Simulation summary

Calculations on the reaction C4H11O3Si* + H* → Si(nBu)(OH)3 at a full inhibitor layer of butyltrihydroxysilane (bound by Si(nBu)(OH)3 + H* → SiC4H11O2* + H2O; 2.8 per nm²) on amorphous SiO2 with 4.1 OH per nm² (1.45 nm² cell) with transition-state theory on rev-vdW-DF2//r²SCAN+rVV10 (remark: r2SCAN+rVV10 missed its lab check on layers' densities and losses; a higher saddle may lie on the way; one patch of a glass that a learned potential made; the saddle covers only part of the step; the slab has a lower form) yield a forward Arrhenius activation energy at 250 °C of 1.63 eV, a lg(k_forward/s⁻¹) at 250 °C of -1.8 and a common logarithm of the rate coefficient for the reverse process (per second) at 250 °C of 10.2.

Calculations on the reaction C5HF6O2* + H* → Hhfac at a full inhibitor layer of hexafluoroacetylacetone (enol) (bound by Hhfac + OH* → C5HO2F6* + H2O; 2.7 per nm²) on a-Al2O3 slab with 7.2 surface OH per nm² (1.11 nm² cell) with transition-state theory on ωB97M-V//r²SCAN+rVV10 (remark: r2SCAN+rVV10 missed its lab check on layers' densities and losses; one patch of a glass that a learned potential made; the slab has a lower form) yield a forward Arrhenius activation energy at 250 °C of 1.11 eV, a lg(k_forward/s⁻¹) at 250 °C of 2.7, a common logarithm of the rate coefficient for the reverse process (per second) at 250 °C of 12.2, an Arrhenius activation energy for product desorption into the gas phase at 250 °C of 0.87 eV and a log10 of the desorption rate constant of the gaseous product in s⁻¹ at 250 °C of 9.7.